r2SCAN run on InGaZnO4 (space group P2/m), H–vacancy complex (H_i–V_In), chemically ordered alloy (remark: the host may rearrange around v_In–H_i(+1); the host may rearrange around v_In–H_i(0)) finished: metastable (+1/0) defect level above the top of the valence band = 0.01 eV
HSE06 run on 4H-SiC, Be–B complex (Be_Si–B_C) (remark: B_C–Be_Si(+2) can rearrange into a lower defect; B_C–Be_Si(+2) has rearranged away from the named sites; B_C–Be_Si can rearrange into a lower defect) finished: metastable (+2/+1) defect level above the top of the valence band = 1.00 eV, metastable (+2/+1) defect level below the bottom of the conduction band = 2.14 eV
r2SCAN run on m-ZrO2, vacancy–Ta complex (V_O–Ta_Zr) finished: metastable (−1/−2) defect level above the top of the valence band = 4.31 eV, metastable (−2/−3) defect level above the top of the valence band = 4.40 eV
HSE06 run on monoclinic HfO2, O–Si complex (O_i–Si_Hf) finished: metastable (0/−1) defect level above the top of the valence band = 3.03 eV, metastable (0/−1) defect level below the bottom of the conduction band = 2.65 eV, metastable (−1/−2) defect level above the top of the valence band = 1.93 eV, metastable (−1/−2) defect level below the bottom of the conduction band = 3.75 eV, metastable (−2/−3) defect level above the top of the valence band = 5.46 eV, metastable (−2/−3) defect level below the bottom of the conduction band = 0.23 eV
HSE06 run on alpha-quartz GeO2 (space group P3121), oxygen–germanium divacancy (V_O–V_Ge) (remark: the host may rearrange around v_Ge–v_O(-4); v_Ge–v_O(-4) may not be converged; v_Ge–v_O can rearrange into a lower defect) finished: metastable (−3/−4) defect level above the top of the valence band = 5.12 eV, metastable (−3/−4) defect level below the bottom of the conduction band = 0.35 eV
r2SCAN run on ZnTe, vacancy–Cl complex (V_Te–Cl_Te) (remark: the host may rearrange around Cl_Te–v_Te(+1)) finished: metastable (+2/+1) defect level above the top of the valence band = -0.18 eV
HSE06 run on corundum (Al2O3), substitutional F on the O site (F_O) finished: metastable (+1/0) defect level above the top of the valence band = 8.04 eV, metastable (+1/0) defect level below the bottom of the conduction band = 0.06 eV, metastable (0/−1) defect level above the top of the valence band = 7.00 eV, metastable (0/−1) defect level below the bottom of the conduction band = 1.11 eV
r2SCAN run on low quartz (SiO2), Cu–Mg complex (Cu_i–Mg_Si) (remark: the host may rearrange around Mg_Si–Cu_i(-3); Mg_Si–Cu_i(-3) may not be converged; Mg_Si–Cu_i can rearrange into a lower defect) finished: metastable (−2/−3) defect level above the top of the valence band = 6.26 eV